First-principles data

Compound  Space group  Case  Method  Computed electronic band gap [eV]
MgTiN2  R-3m  +3% biaxial strain in the (0001) plane, other dimensions held  hybrid DFT (HSE06)  1.48